* cubic BAs [F-43m]: PBE lattice parameter along the a axis 4.820 angstrom [expt.: a = 4.777 Å]
* LaNiZnSi [Cmmm, orthorhombic], (100) surface plane, 6.2 Å film: PBE density of states N(E) averaged over approximately EF ± 0.2 eV 0.686 states/eV per atom
* SiGeO4 [P21, monoclinic], (100) surface plane, 4.4 Å film: PBEsol ionization energy 8.4 eV
* LiPd2Sn [Fm-3m, cubic], neutral V_Pd defect, 32-atom cell: vdW-DF-cx density of states N(E) averaged over approximately EF ± 0.4 eV 0.386 states/eV per atom
* Ni6GaSi [P4/mmm, tetragonal], Pt_Ni defect (next to 8 Ni and 4 Si), 16.7% Pt: r²SCAN (remark: doubtful) density of states N(E) averaged over approximately EF ± 0.4 eV 0.525 states/eV per atom, spin polarisation of the electronic states near the Fermi level -43.85 %
* WCr2Si6 [C222, orthorhombic]: HSE03 theoretical minimum vertical band gap 1.170 eV
* CoNiSi2, (010)-cut slab, about 12 Å thick (on the ordered crystal's own axes), with Pt for the outermost Co: PBEsol density of states N(E) averaged over approximately EF ± 0.2 eV 0.441 states/eV per atom
* SrSi2 [P4132], La substituting for Sr, 1 in 16: r²SCAN lattice parameter along the a axis 6.536 angstrom, mean dopant–neighbour distance over the 8 closest atoms 3.258 angstrom, atomic volume change ΔΩ/Ω0 -0.238 %
* Na3BSeS2 [C2/c, monoclinic]: r²SCAN+D3(BJ) mixing energy relative to Na3BS3 and Na3BSe3 in the C2/c structure 3.574 meV/atom
* TiTaSi4 [Amm2, orthorhombic]: PBE lattice parameter along the a axis 3.592 angstrom, cell length b 3.558 angstrom, c-axis lattice parameter 13.78 angstrom, crystallographic density Dx 6.434 g/cc, nearest-neighbor distance averaged over all atoms 2.520 angstrom, minimum interatomic distance 2.420 angstrom
* rock-salt ZrN [Fm-3m], neutral C interstitial, 32-atom cell, N-rich: r²SCAN formation energy 4.0 eV
* PbBrI [R3m, rhombohedral], ultrathin sheet, 1 layer: HSE06@PBE (remark: doubtful) electron affinity χ 3.8 eV